First-principles data

r2SCAN predicts that PbGeN6Br2 (Pm, No. 6) (remark: doubtful: the cell and its end members may not have kept one structure) has an alloy formation enthalpy from the P21/m parent compounds PbN3Br and GeN3Br of 17.18 meV/atom.